1. TaN(100) (cubic, clean, distorted), surface Ta atom (bonded to 5 N, and to C of the adsorbate; 0.7 Å below the adsorbate-free surface's top heavy atom) beside reacted hexafluorobutadiene (split into C4F2 (on N and Ta) and 4 × F (on Ta)), surface coverage 0.65 nm⁻²: PBEsol ΔSCF on r²SCAN+rVV10 geometries (remark: its lab check passed, but had no case like this; the thin slab distorts; the surface is metastable, as it has a lower form; the slab is probably too thin, so it may be 0.4 eV off; other products may be lower) XPS chemical shift of Ta 4f7/2 from the substrate component -0.72 eV